Simulation summary

Formula; System; Method; Remark; Result
clean (001) surface of germanium with 2×1 periodicity; reaction GeH3CH3(g) → GeH2CH3* + H* (dissociative adsorption) at the two atoms of one dimer (bare Ge and bare Ge), 2.56 nm² cell; transition-state theory on HSE06-D3(BJ)//r2SCAN+rVV10; r2SCAN+rVV10 missed its lab check on barriers; "lg(r/s⁻¹) per free surface site, gas → TS, 1 Torr, 300 °C 0.9; lg(r/s⁻¹) per free surface site, gas → TS, 1 Torr, 400 °C 1.1; lg(r/s⁻¹) per free surface site, gas → TS, 1 Torr, 500 °C 1.2; log10 of the surface reaction rate constant in s⁻¹, starting from the adsorbed state, at 300 °C 6.3; log10 of the surface reaction rate constant in s⁻¹, starting from the adsorbed state, at 400 °C 7.2; log10 of the surface reaction rate constant in s⁻¹, starting from the adsorbed state, at 500 °C 7.9"
β-Si3N4(0001) bearing 6.0 NH2 groups and 6.0 NH groups per nm²; reaction N-H* + VCl4 → N-VCl3* + HCl (first ligand exchange), 1.50 nm² cell; transition-state theory on rev-vdW-DF2//r2SCAN+rVV10; "r2SCAN+rVV10 missed its lab check on barriers; a lower path may exist"; "lg(r/s⁻¹) per free surface site, gas → TS, 1 Torr, 100 °C -0.1; lg(r/s⁻¹) per free surface site, gas → TS, 1 Torr, 200 °C 0.0; lg(r/s⁻¹) per free surface site, gas → TS, 1 Torr, 300 °C 0.1; lg(r/s⁻¹) per free surface site, gas → TS, 1 Torr, 400 °C 0.2; log10 of the surface reaction rate constant in s⁻¹, starting from the adsorbed state, at 100 °C 2.6; log10 of the surface reaction rate constant in s⁻¹, starting from the adsorbed state, at 200 °C 4.8"
hydroxylated α-cristobalite SiO2(101) with 4.9 single silanols per nm²; "reaction O-Co(EtCp)* + H2O → O-Co(OH)* + EtCpH (co-reactant's ligand exchange; following O-H* + Co(EtCp)2 → O-Co(EtCp)* + EtCpH; the grafted Co is bonded to one O and one OH of the surface), 1.63 nm² cell"; transition-state theory on ωB97M-V//r2SCAN+rVV10; "r2SCAN+rVV10 missed its lab check on barriers; a spin crossing wasn't calculated; the products lie above the transition state"; "lg(r/s⁻¹) per free surface site, gas → TS, 1 Torr, 100 °C -3.0; lg(r/s⁻¹) per free surface site, gas → TS, 1 Torr, 200 °C -1.9; lg(r/s⁻¹) per free surface site, gas → TS, 1 Torr, 300 °C -1.2; lg(r/s⁻¹) per free surface site, gas → TS, 1 Torr, 400 °C -0.7"
chlorinated α-Al2O3(0001) with 5.1 terminal Cl and 5.1 bridging OH per nm²; reaction O-H* + BCl3 → O-BCl2* + HCl (first ligand exchange), 1.37 nm² cell; transition-state theory on r2SCAN+rVV10; this method missed its lab check on barriers; "log_10 r for barrier crossing from the gas phase (r in s⁻¹ per unoccupied site, p = 1 Torr, T = 100 °C) -18.8; log_10 r for barrier crossing from the gas phase (r in s⁻¹ per unoccupied site, p = 1 Torr, T = 200 °C) -14.2; log_10 r for barrier crossing from the gas phase (r in s⁻¹ per unoccupied site, p = 1 Torr, T = 300 °C) -11.1; log_10 r for barrier crossing from the gas phase (r in s⁻¹ per unoccupied site, p = 1 Torr, T = 400 °C) -8.9; base-10 logarithm of the forward reaction rate constant (s⁻¹) from the adsorbed complex at 100 °C -10.6; base-10 logarithm of the forward reaction rate constant (s⁻¹) from the adsorbed complex at 200 °C -5.5"
amorphous InGaZnO4 with 6.9 OH/nm²; "reaction O-HfCl3* + H2O → O-HfCl2(OH)* + HCl (co-reactant's ligand exchange; following O-H* + HfCl4 → O-HfCl3* + HCl; the grafted Hf is bonded to one O and one OH of the surface), 1.16 nm² cell"; transition-state theory on r2SCAN+rVV10; "this method missed its lab check on barriers; a higher saddle may lie on the way; one patch of a glass that a learned potential made; other bonds change too; the products lie above the transition state; the reference surface relaxed to a lower form; the saddle may be that of another motion"; "lg(r/s⁻¹) per free surface site, gas → TS, 1 Torr, 300 °C 2.5; lg(r/s⁻¹) per free surface site, gas → TS, 1 Torr, 400 °C 2.7; log10 of the surface reaction rate constant in s⁻¹, starting from the adsorbed state, at 100 °C -2.6; log10 of the surface reaction rate constant in s⁻¹, starting from the adsorbed state, at 200 °C 0.9; log10 of the surface reaction rate constant in s⁻¹, starting from the adsorbed state, at 300 °C 3.2; log10 of the surface reaction rate constant in s⁻¹, starting from the adsorbed state, at 400 °C 4.8"
α-AlF3(01-12) with one added AlF3 unit; ligand transfer F* + Zn(CH3)2 → CH3* + ZnF(CH3), which hands CH3 to the added Al atom (originally bonded to 5 F), 1.92 nm² cell; transition-state theory on r2SCAN+rVV10; "this method missed its lab check on barriers; the products lie above the transition state"; "log10 of the pseudo-first-order rate constant in s⁻¹ per free site, from the gas at 1 Torr and 150 °C -3.6; log10 of the pseudo-first-order rate constant in s⁻¹ per free site, from the gas at 1 Torr and 250 °C -2.5; log10 of the pseudo-first-order rate constant in s⁻¹ per free site, from the gas at 1 Torr and 350 °C -1.8; log10 of the surface reaction rate constant in s⁻¹ at 150 °C, from the adsorbed state -3.2; log10 of the surface reaction rate constant in s⁻¹ at 250 °C, from the adsorbed state 0.1; log10 of the surface reaction rate constant in s⁻¹ at 350 °C, from the adsorbed state 2.3"
β-ZrF4 (100) facet; ligand transfer F* + SiHCl(CH3)2 → H* + SiFCl(CH3)2, which hands H to a top Zr atom (originally bonded to 6 F), 1.54 nm² cell; transition-state theory on HSE06-D3(BJ)//r2SCAN+rVV10; "r2SCAN+rVV10 missed its lab check on barriers; a lower path may exist; the products lie above the transition state"; "log10 of the pseudo-first-order rate constant in s⁻¹ per free site, from the gas at 1 Torr and 150 °C -3.9; log10 of the pseudo-first-order rate constant in s⁻¹ per free site, from the gas at 1 Torr and 250 °C -3.3; log10 of the pseudo-first-order rate constant in s⁻¹ per free site, from the gas at 1 Torr and 350 °C -2.8; log10 of the surface reaction rate constant in s⁻¹ at 150 °C, from the adsorbed state 0.8; log10 of the surface reaction rate constant in s⁻¹ at 250 °C, from the adsorbed state 2.9; log10 of the surface reaction rate constant in s⁻¹ at 350 °C, from the adsorbed state 4.3"
clean GaAs(001) beta2(2x4); "reaction Si2H6(g) → SiH3* + SiH3* (dissociative adsorption; SiH3 goes to the Ga atom and SiH3 to the As atom) at a threefold atom at the trench's edge and the dimer atom that it bears (bare Ga and bare As), 2.55 nm² cell"; transition-state theory on RPBE//r2SCAN+rVV10; r2SCAN+rVV10 missed its lab check on barriers; "lg(r/s⁻¹) per free surface site, gas → TS, 1 Torr, 400 °C -10.0; lg(r/s⁻¹) per free surface site, gas → TS, 1 Torr, 550 °C -7.8; lg(r/s⁻¹) per free surface site, gas → TS, 1 Torr, 700 °C -6.2"
hydrogen-passivated Si0.5Ge0.5(100)-2×1 surface with a single H bonded to every dimer atom; etch step (*GeH)(*Si)2SiH + Cl2(g) → (*Si)2SiHCl + *GeHCl (Cl2 breaking the Si-Ge dimer bond), at the Si that starts bonded to H at 1.49, Si at 2.35, Si at 2.36 and Ge at 2.46 Å, whose 2.46 Å bond breaks, 1.22 nm² cell; transition-state theory on rev-vdW-DF2//r2SCAN+rVV10; "r2SCAN+rVV10 missed its lab check on barriers; a lower path may exist; for an etchant aimed at that atom, though a free one may go elsewhere; one random arrangement of the alloy"; "common logarithm of the rate in s⁻¹ per empty site for crossing the barrier from the gas at 1 Torr and 25 °C 3.5; common logarithm of the rate in s⁻¹ per empty site for crossing the barrier from the gas at 1 Torr and 250 °C 3.3; common logarithm of the rate in s⁻¹ per empty site for crossing the barrier from the gas at 1 Torr and 600 °C 3.4; log10 k (k in s⁻¹, reaction from the adsorbed state, 25 °C) 8.9; log10 k (k in s⁻¹, reaction from the adsorbed state, 250 °C) 10.4; log10 k (k in s⁻¹, reaction from the adsorbed state, 600 °C) 11.2"
anatase TiO2(001) without adsorbates; etch step CH3Cl(g) → CH3 (on 1 O) + Cl (on 1 Ti), with the surface's Ti-O parted (CH3Cl breaking its C-Cl bond), 1.28 nm² cell; transition-state theory on RPBE//r2SCAN+rVV10; "not checked against measurements; the surface is metastable, as it has a lower form"; "log10 of the pseudo-first-order rate constant in s⁻¹ per free site, from the gas at 1 Torr and 25 °C -15.4; log10 of the pseudo-first-order rate constant in s⁻¹ per free site, from the gas at 1 Torr and 250 °C -8.1; log10 of the pseudo-first-order rate constant in s⁻¹ per free site, from the gas at 1 Torr and 600 °C -4.0"
hydrogen-covered (11-20) surface of 4H-SiC; reaction AlCH3(g) + H* → AlH(CH3)* (insertion in a surface bond) at a surface Si atom, 1.07 nm² cell; transition-state theory on HSE06-D3(BJ)//r2SCAN+rVV10; not checked against measurements; "log_10 r for barrier crossing from the gas phase (r in s⁻¹ per unoccupied site, p = 1 Torr, T = 1100 °C) 0.8; log_10 r for barrier crossing from the gas phase (r in s⁻¹ per unoccupied site, p = 1 Torr, T = 1350 °C) 1.2; log_10 r for barrier crossing from the gas phase (r in s⁻¹ per unoccupied site, p = 1 Torr, T = 1600 °C) 1.5; base-10 logarithm of the forward reaction rate constant (s⁻¹) from the adsorbed complex at 1100 °C 7.7; base-10 logarithm of the forward reaction rate constant (s⁻¹) from the adsorbed complex at 1350 °C 8.3; base-10 logarithm of the forward reaction rate constant (s⁻¹) from the adsorbed complex at 1600 °C 8.8"
silicon (100) surface in the 2×1 reconstruction with one hydrogen atom at each end of every dimer; "etch step H2O2(g) → H2O (near the surface, with no covalent bond to it) + O (on a further Si and a further Si), with the surface's Si-Si parted (the first reaction of H2O2 near the Si-Si dimer bond of (*Si)2(*SiH)SiH; biaxially strained by -2%), 1.14 nm² cell"; transition-state theory on rev-vdW-DF2//r2SCAN+rVV10; "r2SCAN+rVV10 missed its lab check on barriers; another bond may react more easily"; "common logarithm of the rate in s⁻¹ per empty site for crossing the barrier from the gas at 1 Torr and 25 °C -3.9; common logarithm of the rate in s⁻¹ per empty site for crossing the barrier from the gas at 1 Torr and 250 °C -1.3; common logarithm of the rate in s⁻¹ per empty site for crossing the barrier from the gas at 1 Torr and 600 °C 0.3; log10 k (k in s⁻¹, reaction from the adsorbed state, 25 °C) 2.6; log10 k (k in s⁻¹, reaction from the adsorbed state, 250 °C) 6.3"